DFT results

Within SCAN+rVV10, a Bi_S center in Rb2Pt3S4 [Fmmm, no. 69] (on 1 of 16 sublattice sites) is found to have a net spin moment of the cell of 0.999 μB and a largest spin moment on one atom of 0.171 μB.
Within TASK, a Re_Cu center in chalcopyrite CuAlTe2 (on 1 of 10 sublattice sites) is found to have a net spin moment of the cell of 2 μB and a largest spin moment on one atom of 1.340 μB.
Within r2SCAN, a C_P center in Ga4Al2N5P [Cm, no. 8] (on 1 of 6 sublattice sites) (remark: doubtful) is found to have a net spin moment of the cell of 0.333 μB and a largest spin moment on one atom of 0.108 μB.
Within BLYP, a v_O⁰ center (next to 1 Ca and 5 Mg) in CaMg6VO8 [P4/mmm, no. 123] (32-atom host supercell) is found to have a net spin moment of the cell of 6 μB and a largest spin moment on one atom of 2.615 μB.
A Li_Na center (site 1 of 2) in Na2MnSiO4 [Pc, no. 7] (on 1 of 8 sublattice sites) was studied in PBEsol, where its net spin moment of the cell equals 20 μB and its largest spin moment on one atom equals 4.046 μB.
Within r2SCAN+D3(BJ)-ATM, a Cl_O center in BaSc2O4 [I41/amd, no. 141] (on 1 of 16 sublattice sites) is found to have a net spin moment of the cell of 1 μB and a largest spin moment on one atom of 0.176 μB.
A Sn_Ta center in LiTaO3 [Cmcm, no. 63] (on 1 of 6 sublattice sites) was studied in r2SCAN+rVV10, where its net spin moment of the cell equals 1 μB and its largest spin moment on one atom equals 0.657 μB.
Within LDA, a Br_O center (site 3 of 3) in β-Li3PO4 (on 1 of 16 sublattice sites) is found to have a net spin moment of the cell of 1 μB and a largest spin moment on one atom of 0.246 μB.
Within r2SCAN+rVV10, a P_O center (site 2 of 3) in Sr2MnGe2O7 [P-421m, no. 113] (on 1 of 28 sublattice sites) is found to have a net spin moment of the cell of 19 μB and a largest spin moment on one atom of 4.166 μB.
Within r2SCAN, a Co_Mg center in orthorhombic MgSiN2 (on 1 of 8 sublattice sites) is found to have a net spin moment of the cell of 3 μB and a largest spin moment on one atom of 2.449 μB.
An Ir_Si center in ilmenite-type ZnSiO3 [R-3, no. 148] (on 1 of 8 sublattice sites) was studied in r2SCAN0, where its net spin moment of the cell equals 1 μB and its largest spin moment on one atom equals 0.545 μB.
Mo substituting for Sr (12-fold site) in Ruddlesden–Popper Sr3Ti2O7 [I4/mmm] (16.7% Mo) was studied in r2SCAN+rVV10, where its net spin moment of the cell equals 2 μB and its largest spin moment on one atom equals 1.400 μB.
A V_H⁰ center in LiH3N3C3O3Cl [R3m, no. 160] (28-atom host supercell) was studied in r2SCAN+D3(BJ) (remark: doubtful: it relaxed to a cell whose proportions differ from the given one's by over 8%), where its net spin moment of the cell equals 1 μB and its largest spin moment on one atom equals 0.433 μB.
A Fe_Zn center (site 1 of 3) in Zn3BPO7 [Cm, no. 8] (on 1 of 12 sublattice sites) was studied in r2SCAN, where its net spin moment of the cell equals 4 μB and its largest spin moment on one atom equals 3.499 μB.
A V_O⁰ center (site 1 of 2) in NdH2O2Cl [P21/m, no. 11] (24-atom host supercell) was studied in PBEsol, where its net spin moment of the cell equals 12 μB and its largest spin moment on one atom equals 2.837 μB.
Within r2SCAN, a V_O⁰ center (4-fold site) in Cu2MoO5 [C2/m, no. 12] (32-atom host supercell) is found to have a net spin moment of the cell of 6 μB and a largest spin moment on one atom of 0.646 μB.